DFT-r2SCAN predicts that La_Hf in the TiN(001)/m-HfO$_2$(010)/TiN(001) stack (in m-HfO$_2$, 8.3 Å from the outermost atomic plane of the electrode at interface 1, coordinated by 7 O, 9.4×10¹³ cm⁻²) (remark: one site in one model; not checked against measurements) has a ΔE$_{form}$ (Fermi level of the electrode, dhcp La and hcp Hf reference phases) of 0.56 eV.